Formula	Space group	Functional	Result
Mo1 Ru6 Ti1	P4/mmm	PET-OMat-S (machine-learned potential)	G_VRH 112.7 GPa; VRH Young's modulus 294.0 GPa; C11 351.4 GPa; C12 199.4 GPa; C13 203.0 GPa; C33 342.9 GPa
Ba4MgZn3Ge4	I-42m	SevenNet-l3i5 (machine-learned potential)	G_VRH 14.25 GPa; VRH Young's modulus 36.17 GPa; highest Γ-point phonon frequency of the simulation cell 199.4 cm^-1; enthalpy of mixing ΔH_mix from the P4/nmm end members BaMgGe and BaZnGe 7.840 meV atom⁻¹; ν (Hill average) 0.269; longitudinal sound speed in the polycrystalline material 2.944 km s⁻¹
Bi1 Cu2 O6 Y1	R3	GGA-PBEsol	G_VRH 49.46 GPa; VRH Young's modulus 132.0 GPa; C11 246.1 GPa; C12 148.5 GPa; C13 92.25 GPa; C33 132.7 GPa
Y2Pt2In	Immm	PET-OMat-S (machine-learned potential)	G_VRH 32.65 GPa; VRH Young's modulus 88.53 GPa; ν (Hill average) 0.356; longitudinal sound speed in the polycrystalline material 3.792 km s⁻¹; polycrystalline transverse sound velocity 1.793 km s⁻¹; θD from elastic constants 213.3 K
NbAuIn2	P4/mmm	MACE-MPA-0 (machine-learned potential)	G_VRH 41.45 GPa; VRH Young's modulus 110.8 GPa; C11 137.5 GPa; C12 81.63 GPa; C13 107.2 GPa; C33 174.9 GPa
InGaAl3N5	Imm2	GGA-PBEsol	G_VRH 95.63 GPa; VRH Young's modulus 244.5 GPa; ν (Hill average) 0.279; theoretical Vickers hardness (Hv, empirical model) 14.44 GPa; longitudinal sound speed in the polycrystalline material 8.037 km s⁻¹
Ga2SiSe	I-42d	PET-OMAD-S+D3(BJ) (machine-learned potential)	G_VRH 33.13 GPa; VRH Young's modulus 84.87 GPa; C11 92.71 GPa; C12 51.60 GPa; C13 48.57 GPa; C33 98.11 GPa
ordered Ba1.5Sr0.5PbS4	C2	PET-OMat-S (machine-learned potential)	G_VRH 12.87 GPa; VRH Young's modulus 33.32 GPa; ν (Hill average) 0.295; longitudinal sound speed in the polycrystalline material 3.149 km s⁻¹; polycrystalline transverse sound velocity 1.699 km s⁻¹; θD from elastic constants 179.4 K
Pt1 Sc3 Si2 Y3	P-62m	PET-MAD-S 1.6 (machine-learned potential)	G_VRH 37.48 GPa; VRH Young's modulus 96.96 GPa; C11 119.2 GPa; C12 52.79 GPa; C13 62.33 GPa; C33 110.7 GPa
ordered Zn0.25Cd0.75Te	Pmm2	PET-MAD-S 1.6 (machine-learned potential)	G_VRH 15.00 GPa; VRH Young's modulus 39.97 GPa; ν (Hill average) 0.333; longitudinal sound speed in the polycrystalline material 3.245 km s⁻¹; polycrystalline transverse sound velocity 1.626 km s⁻¹; θD from elastic constants 168.6 K
Co3 Ir1 Nb2	R-3m	PET-OMat-S (machine-learned potential)	G_VRH 109.3 GPa; VRH Young's modulus 283.2 GPa; C11 384.5 GPa; C12 151.5 GPa; C13 164.8 GPa; C33 341.3 GPa
ordered Cu3In0.5Al0.5	P-6m2	PET-OMAD-S (machine-learned potential)	G_VRH 46.41 GPa; VRH Young's modulus 123.8 GPa; C11 178.8 GPa; C12 100.0 GPa; C13 84.98 GPa; C33 219.0 GPa